First-principles data

Formula & System & Method & Remark & ¹¹⁵In NQCC (C_Q) [MHz] \\
\hline
amorphous InGaZnO$_4$ quenched at 270 K/ps & In atom (bonded to 5 O; 3.66 Å from the defect) at an O vacancy holding two H (charge 0; as two H on metals; the missing O was bonded to 2 In and 2 Zn; nearest metals Zn at 1.8 Å, Zn at 2.0 Å, In at 2.2 Å, Ga at 3.4 Å and Ga at 3.5 Å) & HSE06 on r2SCAN geometries & such values missed their lab check, which had only other elements; a learned potential made the glass; includes a lasting rearrangement of the glass & 198 \\
amorphous mixed oxide of indium, gallium and zinc in the atomic proportions 4:1:1 & In atom (bonded to 5 O and 1 H; to 6 O without the defect; 1.84 Å from the defect) at an O vacancy holding one H (charge -1; as H on metal; the missing O was bonded to 1 In and 2 Ga; nearest metals Zn at 1.7 Å, In at 1.8 Å, In at 2.3 Å, In at 2.4 Å and Ga at 3.5 Å) & LAK on r2SCAN geometries & such values missed their lab check, which had only other elements; a learned potential made the glass; metals trap two of the electrons, and in HSE06 such forms are almost never as stable as charge +1 & -57 \\
amorphous In-Ga-Zn oxide (In:Ga:Zn = 1:1:2) & In atom (bonded to 6 O; 3.76 Å from the defect) at interstitial H (charge -1; as H on metal; nearest metals In at 1.8 Å, In at 1.9 Å, Zn at 2.2 Å, Zn at 2.9 Å and Zn at 3.2 Å) & HSE06 on r2SCAN geometries & such values missed their lab check, which had only other elements; a learned potential made the glass; usually not the lowest form at this charge; includes a lasting rearrangement of the glass & 168 \\